[r²SCAN+rVV10] α-cristobalite SiO₂(101) surface with 4.9 single silanol groups per nm², band of the bend of CH bonded to two C and Hf (mixed with the rock of CH3 bonded to N; the 2nd highest in wavenumber of 5 such; 2 modes per cell) at the reacting site before the step O-Hf(C5H5)(NMe2)2* → O-HfH(C5H5)(NMe2)* + MeN=CH2 (earlier: HfCp(NMe2)3 binds at O-H and loses NMe2 as HNMe2), A_cell = 1.6 nm² (remark: not checked against measurements): IR intensity per cell with the field normal to the surface = 2.4 km/mol
[DFT-PBEsol] clean Si(001)-2×1, band of the twist of SiH2 bonded to two Ge (one mode per cell) at the reacting site after the step SiH2(g) → SiH2* (at the two atoms of one dimer (bare Ge and bare Ge)), 2.4 nm² cell (remark: not checked against measurements; the product may have lower forms; rough, from few k-points): absolute IR intensity A per cell (E ∥ surface, both directions summed) = 3.1 km/mol
[rev-vdW-DF2] hydroxylated bixbyite In2O3(111), with 3.4 bridging OH per nm², band of the bend of OH bonded to three In (the lower in wavenumber of 2 such; one mode per cell) at the reacting site before the step O-H* + MoO2Cl2 → O-MoO2Cl* + HCl, 1.8 nm² cell (remark: not checked against measurements): IR intensity per cell with the field normal to the surface = 0.9 km/mol
[DFT-PBEsol] β-Si₃N₄(0001) functionalized with NH₂ at 6.0/nm² and NH at 6.0/nm², band of the N-H stretch of hydrogen-bonded NH2 bonded to two Si (the lower in wavenumber of 2 such; one mode per cell) at the reacting site before the step N-MoF5* + N2H4 → N-MoF4(NHNH2)* + HF (earlier: MoF6 binds at N-H and loses F as HF; one surface proton had also moved), A_cell = 1.5 nm² (remark: not checked against measurements; rough, from few k-points): absolute IR intensity A per cell (E ∥ surface, both directions summed) = 1800 km/mol
[r²SCAN+rVV10] hydroxylated monoclinic HfO₂(1̄11) with terminal and bridging OH densities of 2.3 and 2.3 nm⁻² respectively, band of the bend of OH bonded to two Hf (mixed with the skeletal bend at OH bonded to two Hf; symmetric Hf-O stretch of OH bonded to two Hf; the 5th highest in wavenumber of 5 such; 2 modes per cell) at the reacting site before the step O-H* + O-HfCl3* → (O)2HfCl2* + HCl (earlier: HfCl4 binds at O-H and loses Cl as HCl), A_cell = 1.3 nm² (remark: not checked against measurements; less sure, as it couples to atoms that were held): IR intensity per cell with the field normal to the surface = 23 km/mol
[r²SCAN+rVV10] W(110), with half a layer of O in threefold hollows (2×1), band of the symmetric W-O stretch of O bonded to three W (8 modes per cell), 1.1 nm² cell (remark: not checked against measurements): IR intensity per cell with the field normal to the surface = 40 km/mol
[rev-vdW-DF2] hydroxylated α-Al₂O₃(0001) surface with 15.3 bridging OH groups per nm², band of the O-H stretch of weakly hydrogen-bonded OH bonded to two Al (3 modes per cell) at the reacting site before the step O-H* + O-HfCl3* → (O)2HfCl2* + HCl (earlier: HfCl4 binds at O-H and loses Cl as HCl), A_cell = 1.4 nm² (remark: not checked against measurements): IR intensity per cell with the field normal to the surface = 240 km/mol
[DFT-PBEsol] AlN(101̄0) passivated with one NH₂ group on every outermost Al and one H atom on every outermost N, band of the rock of NH2 bonded to Al (mixed with the wag of NH2 bonded to Al; bend of NH bonded to Al and Hf; the lower in wavenumber of 2 such; one mode per cell) at the reacting site after the step N-H* + Hf(NMe2)4 → N-Hf(NMe2)3* + HNMe2, A_cell = 0.9 nm² (remark: not checked against measurements; the product may have lower forms; less sure, as it couples to atoms that were held): IR intensity per cell with the field normal to the surface = 0.2 km/mol